Calculated properties

Formula  Case  Functional  Remark  Areal density of Zr(film)–Ir(electrode) contacts [per nm²]  Minimum distance between Zr in the film and Ir in the electrode [angstrom]  Interatomic distance averaged over Zr(film)···Ir(electrode) contacts [angstrom]
zero-bias (short-circuit) capacitor with Ir(110) contacts on both sides of a P21/c Hf0.5Zr0.5O2(001) layer  8 cation planes thick, ordered alloy, clamped to the polar phase's lattice, twofold axis a along the polar phase's long axis, fcc Ir strained to fit the film, abrupt single-domain model, at the narrower of its two interfaces  r2SCAN+rVV10  not checked against measurements  7.6  3.04  3.25